Computed values

With r²SCAN, we obtain for Ir on Ti's site in cubic SrTiO3 (Pm-3m) a nearest-neighbour Ir–O distance, charge state +3 of 1.89 Å, a Δr(Ir) from the lattice site, q = +3 of 0.00 Å, a nearest-neighbour Ir–O distance, charge state +2 of 1.92 Å, a Δr(Ir) from the lattice site, q = +2 of 0.00 Å, a nearest-neighbour Ir–O distance, charge state +1 of 1.91 Å and a Δr(Ir) from the lattice site, q = +1 of 0.00 Å.